Cu6S8TaV in P-4m2, No. 115, nickel-for-copper substitution; the study of a defect (r2SCAN, along one configuration coordinate); width of the acceptor-related luminescence band at room temperature: 0.14 eV